| Compound | Symmetry | Method | Zr-site bond length averaged over the 7 nearest neighbours [angstrom] |
|---|---|---|---|
| HfZrS4 | P21/m | DFT (PBEsol) | 2.611 |